First-principles data

bare Pt(111), reaction Ru(tmm)(CO)3 → Ru(tmm)(CO)2* + CO* (Ru(tmm)(CO)3 = tricarbonyl(trimethylenemethane)ruthenium), 1.07 nm² cell; r2SCAN+rVV10 (remark: this method missed its lab check on barriers; its electronic state is in doubt); transition-state energy (relative to the separated reactants): -3.70 eV
gaseous HfCp2Cl2⁻, doublet, anion of: dichlorobis(cyclopentadienyl)hafnium; ωB97X-D3(BJ); zero-point energy: 4.647 eV
tungsten (W) in No. 229, tungsten interstitial at an edge dislocation with Burgers vector b = 1/2⟨111⟩, Burgers vector 1/2⟨111⟩, line along ⟨112⟩, glide plane (110), one defect per 7.7 Å of line; DFT-PBEsol; distance of its best site from the core's centre: 1.8 Å; excess Voronoi volume of its best site in the clean core: 12.9 %
polar orthorhombic (Pca21) Hf0.5Zr0.5O2 with Ge on 6.25% of the cation sites, (111) film at +2% biaxial strain, one quasi-random Hf15Zr15Ge2O64 cell, uniform polarization reversal through the tetragonal structure; DFT (LDA) (remark: the same calculation in r2SCAN+rVV10 missed its lab check; the tetragonal structure is distorted; real films switch at far lower fields); intrinsic coercive field from the path's steepest slope (forward): 10.1 MV/cm; intrinsic coercive field from the path's steepest slope (backward): 6.7 MV/cm
the reaction (CH3)3CNH2* → (CH3)3CNH* + H* on Si-terminated Mo3Si(110); rev-vdW-DF2 (remark: this method missed its lab check); activation barrier from the adsorbed reactant: 1.28 eV; energy of the transition state relative to the gas-phase reactant: 0.02 eV
Rh(111) with adsorbed N2O and no other surface species or termination layer, coverage 1.01 per nm², intact; rev-vdW-DF2 (remark: the same calculation in r2SCAN+rVV10 missed its lab check; at best metastable, as a reacted form is lower in r2SCAN+rVV10); adsorption energy (negative if bound): -0.58 eV
CrB-type strontium monosilicide, r2SCAN structure, axes c < a < b; DFT-HSE06; ballistic conductance per area (across the (111) plane): 0.180 ×10¹⁵ S/m²
organosilica glass (SiCOH) with Si:CH3 = 3:1 (model composition Si30C10O55H30), one Ne atom, at one cell's lowest site, centred 3.03 Å from the nearest atom of the undisturbed glass, closest contact Ne to O 3.04 Å; rev-vdW-DF2 on r2SCAN+rVV10 geometries (remark: not checked against measurements; the glass is a bond-switching model); solution energy (from the free gas, negative if bound): -0.10 eV
the reaction RuCl2(CO)* → RuCl(CO)* + Cl* on Ru(0001); rev-vdW-DF2 (remark: this method missed its lab check; the saddle is mainly another motion than the bond's breaking); activation barrier from the adsorbed reactant: 0.08 eV
tetragonal (P42/nmc) ZrO2 with Ce on 6.25% of the cation sites, clamped to the polar phase's (111) plane at -1% biaxial strain, in its own lowest orientation, one quasi-random Zr30Ce2O64 cell; r2SCAN+rVV10 (remark: this method missed its lab check); energy relative to the polar Pca21 film: 12.7 meV per formula unit
NiSi(111) slab with one As atom substituted at the Si site 2.5 Å below its Ni/Si-terminated surface, axes b < a < c; RPBE on rescaled rev-vdW-DF2 geometries (remark: the same calculation in rev-vdW-DF2 missed its lab check on pure metals); substitution energy (As taken from gaseous AsH3 minus 3/2 H2, Si returned to solid Si): 0.34 eV; segregation energy (from the like site 4.9 Å deep, negative if this site is favored): 0.01 eV
an isolated pair of neutral Ni and Cs atoms, lowest electronic state found, spin-unrestricted; scalar-relativistic r2SCAN; net number of unpaired spins (1.3 Å apart): 1; net number of unpaired spins (1.4 Å apart): 1; net number of unpaired spins (1.5 Å apart): 1; net number of unpaired spins (1.6 Å apart): 1; net number of unpaired spins (1.8 Å apart): 1; net number of unpaired spins (2 Å apart): 1